formula & space group & theory & result \\
\hline
CuAsO4 & I4_1md & r2SCAN & m_n* parallel to the (001) plane 0.37 m0; electron effective mass m_e* along the c direction 2.5 m0 \\
Li4MnV3O8 & C2/m & r²SCAN+U & conduction-band effective mass along b 1.8 m0; m_n* at 25° to the bc-plane normal 11 m0; electron effective mass at 11° from [10−1] 28 m0 \\
AgNiInF6 & P-31c & r²SCAN+U & m_n* parallel to the (001) plane 0.51 m0; electron effective mass m_e* along the c direction 0.56 m0 \\
Na2CeTbSe4 & P2/m & r²SCAN+rVV10 & m_n* at 9° to the bc-plane normal 0.75 m0; conduction-band effective mass along b 0.80 m0; effective mass of electrons at an angle of 9° to the crystallographic c axis 0.89 m0 \\
KCdB3O6 & C2/c & r2SCAN & effective mass of electrons at an angle of 6° to the crystallographic c axis 0.49 m0; m_n* at 6° to the bc-plane normal 0.67 m0; conduction-band effective mass along b 0.70 m0 \\
C5H7FO4 & P2_1/c & r²SCAN+rVV10 & effective electron mass along c* 4.3 m0; conduction-band effective mass along b 14 m0; effective electron mass in the a direction 30 m0 \\
La2NiRhO6 & P2_1/c & r²SCAN+U & conduction-band effective mass along b 8.1 m0; effective mass of electrons at an angle of 2° to the crystallographic c axis 14 m0 \\
VBO4 & P-1 & r2SCAN & electron effective mass at 9° from the a axis 5.8 m0; effective mass of electrons at an angle of 7° to the crystallographic c axis 18 m0 \\
K2S2 & P6_3/mmc & r²SCAN+rVV10 & m_n* parallel to the (001) plane 0.86 m0; electron effective mass m_e* along the c direction 0.57 m0 \\
ScAl3C3 & P6_3/mmc & r2SCAN & m_n* parallel to the (001) plane 0.32 m0; electron effective mass m_e* along the c direction 0.81 m0 \\
Ca3SbBO3 & P63/mmc & r2SCAN & m_n* parallel to the (001) plane 0.59 m0; electron effective mass m_e* along the c direction 1.9 m0 \\
Rb3InH6 & Cmc2_1 & r2SCAN & effective electron mass in the a direction 0.59 m0; conduction-band effective mass along b 0.68 m0; electron effective mass m_e* along the c direction 1.1 m0 \\